{"formula": "gaseous Ti(OMe)2", "case": "name: dimethoxotitanium", "xc": "binary-encounter-Bethe (BEB) theory on G0W0 levels//ωB97X-D3(BJ)", "remark": "not checked against measurements", "σ_max (total electron-impact ionization) [Å²]": 14.5, "position of the maximum in the electron ionisation cross-section [eV]": 80}
{"formula": "gaseous PbH", "case": "name: lead monohydride", "xc": "binary-encounter-Bethe (BEB) theory on Hartree-Fock orbitals with an ωB97M-V threshold", "remark": "this method missed its lab check; too low, as an outer core shell is left out", "σ_max (total electron-impact ionization) [Å²]": 5.81}
{"formula": "gaseous GaMe2(SiH3)", "case": "name: dimethyl(silyl)gallium", "xc": "binary-encounter-Bethe (BEB) theory on Hartree-Fock orbitals with an ωB97M-V threshold", "remark": "this method missed its lab check", "σ_max (total electron-impact ionization) [Å²]": 13.6}
{"formula": "gaseous CBr", "case": "name: bromomethylidyne radical", "xc": "binary-encounter-Bethe (BEB) theory on Hartree-Fock orbitals with an ωB97M-V threshold", "remark": "this method missed its lab check", "σ_max (total electron-impact ionization) [Å²]": 5.73}
{"formula": "gaseous Si(OtBu)", "case": "name: (tert-butoxo)silicon", "xc": "binary-encounter-Bethe (BEB) theory on G0W0 levels//ωB97X-D3(BJ)", "remark": "this method missed its lab check", "σ_max (total electron-impact ionization) [Å²]": 16.9}
{"formula": "gaseous SbHCl2", "case": "name: dichlorohydridoantimony", "xc": "binary-encounter-Bethe (BEB) theory on Hartree-Fock orbitals with an ωB97M-V threshold", "remark": "this method missed its lab check", "σ_max (total electron-impact ionization) [Å²]": 10.8}
{"formula": "gaseous Pd(acac)", "case": "name: (acetylacetonato)palladium", "xc": "binary-encounter-Bethe (BEB) theory on G0W0 levels//ωB97X-D3(BJ)", "remark": "not checked against measurements", "σ_max (total electron-impact ionization) [Å²]": 23.5, "position of the maximum in the electron ionisation cross-section [eV]": 78}
{"formula": "gaseous Co(OH)", "case": "name: hydroxocobalt", "xc": "binary-encounter-Bethe (BEB) theory on G0W0 levels//ωB97X-D3(BJ)", "remark": "not checked against measurements; spin-contaminated", "σ_max (total electron-impact ionization) [Å²]": 6.65, "position of the maximum in the electron ionisation cross-section [eV]": 101}